Computed values

| Compound | Space group | Functional | Cell volume per atom [Å³ per atom] |
|---|---|---|---|
| Na2BeGeSe4 | I-4, tetragonal | DFT-r2SCAN | 24 |
| PtZn8 | I4/mmm, tetragonal | PET-OMat-S (machine-learned potential) | 15 |